{"formula": "diamond cubic Si", "sg": "#227", "case": "zirconium at a substitutional site, most stable configuration of each charge state", "xc": "HSE06", "relaxation volume (charge 0) [Å³]": 6.2, "slope of the formation energy with tensile biaxial strain in the (001) plane (charge 0) [meV/%]": -48, "slope of the formation energy with tensile strain under uniaxial stress along [110] (charge 0, minimum over orientations) [meV/%]": -84, "slope of the formation energy with tensile strain under uniaxial stress along [110] (charge 0, maximum over orientations) [meV/%]": 39}
{"formula": "gas-phase reaction [MoF5]2 → 2 MoF5", "xc": "ωB97M-V//PBE0-D3(BJ)", "remark": "not checked against measurements; a ground state's spin is unsure", "dissociation enthalpy at 298 K [kJ/mol]": 119.3, "Gibbs energy of reaction at 298 K and 1 bar [kJ/mol]": 57, "Gibbs energy of reaction at 500 K and 1 bar [kJ/mol]": 15, "Gibbs energy of reaction at 700 K and 1 bar [kJ/mol]": -26}
{"formula": "gaseous GeH2(OH)", "case": "name: dihydrido(hydroxo)germanium", "xc": "r²SCAN-D4//ωB97X-D3(BJ)", "remark": "not checked against measurements", "vertical ionization energy [eV]": 8.58, "adiabatic ionization energy [eV]": 7.64, "vertical electron affinity [eV]": 0.84, "adiabatic electron affinity [eV]": 1.61, "anion vertical detachment energy [eV]": 2.35}
{"formula": "polar Pca2₁ phase of ZrO₂ with 3.12 cat.% Si", "case": "fully relaxed, single Zr₃₁SiO₆₄ SQS", "xc": "r²SCAN", "remark": "not checked against measurements", "lattice constant a [Å]": 5.303, "lattice constant b [Å]": 5.061, "lattice constant c [Å]": 5.084}
{"formula": "amorphous silicon oxycarbide with 9% C and no H (modelled as Si42C10O64)", "case": "one CH4 molecule, at one cell's lowest site, centred 3.34 Å from the nearest atom of the undisturbed glass, closest contact H to O 2.77 Å, at rest", "xc": "r²SCAN+rVV10", "remark": "the glass is a bond-switching model", "harmonic wavenumber of the guest with the glass held still (7th highest mode) [cm-1]": 1320, "harmonic wavenumber of the guest with the glass held still (8th highest mode) [cm-1]": 1310, "harmonic wavenumber of the guest with the glass held still (9th highest mode) [cm-1]": 1310, "harmonic wavenumber of the guest with the glass held still (10th highest mode) [cm-1]": 160, "harmonic wavenumber of the guest with the glass held still (11th highest mode) [cm-1]": 130, "harmonic wavenumber of the guest with the glass held still (12th highest mode) [cm-1]": 80}
{"formula": "a free-standing (011) film of 8 cation layers cut from monoclinic (P21/c) ZrO2", "case": "with 3 × (O added as a peroxide) on each face per 38 Å² cell", "xc": "r²SCAN+rVV10", "remark": "not checked against measurements", "surface stress along the cell's 5.13 Å edge (positive if tensile) [N/m]": -1.67, "surface stress perpendicular to the cell's 5.13 Å edge (positive if tensile) [N/m]": 1.52, "magnitude of the shear surface stress along the cell's 5.13 Å edge [N/m]": 0.31}
{"formula": "the gas-phase reaction Rh(MeCp)(chd) → Rh(chd) + MeCp", "case": "chd: 1,3-cyclohexadiene", "xc": "a collision-limit estimate on ωB97M(2)//PBE0-D3(BJ)", "remark": "not checked against measurements; far from the other functionals; a structure keeps a stray imaginary mode", "log10 of an upper bound on the high-pressure rate constant in s⁻¹ (200 °C)": -32.3, "log10 of an upper bound on the high-pressure rate constant in s⁻¹ (300 °C)": -23.0, "log10 of an upper bound on the high-pressure rate constant in s⁻¹ (400 °C)": -16.4}
{"formula": "(0001) surface of β-Si₃N₄ terminated by OH (6.0 nm⁻²) and NH (6.0 nm⁻²)", "case": "etch step (*N)2(*NH)SiF + HF(g) + HF(g) → (*N)2SiF2···*NH2 + HF(g) (HF adding across the Si-N back bond (to *NH), with a second HF as the proton's relay), cell area 1.50 nm²", "xc": "HSE06-D3(BJ)//r²SCAN+rVV10 with a CCSD(T) cluster correction", "remark": "r2SCAN+rVV10 missed its lab check on barriers; a higher saddle may lie on the way; the surface is metastable, as it has a lower form", "activation barrier (from the adsorbed state) [eV]": 0.92, "transition-state energy (relative to the separated reactants) [eV]": -0.03, "reverse barrier (from an intermediate) [eV]": 0.18, "overall barrier (largest rise from any state to a later one, desorption included) [eV]": 1.33}